Simulation summary

formula, case, method, remark, net W growth per cycle (400 °C) [atoms/nm²]
W thermal ALD on W(110) with WO2Cl2 as the precursor and Zn(C2H5)2 as the co-reactant, "doses: 10 Pa for 2 s then 100 Pa for 10 s, with 5 s purges", a mean-field microkinetic model on r²SCAN+rVV10//rev-vdW-DF2 (worse than guessing on published processes), "this model missed its lab check; saturation is unsure, as dense layers rebuild the surface; no growth of W, with solid WO2 favoured; that may be false, as this functional puts deposition too far uphill", 0.00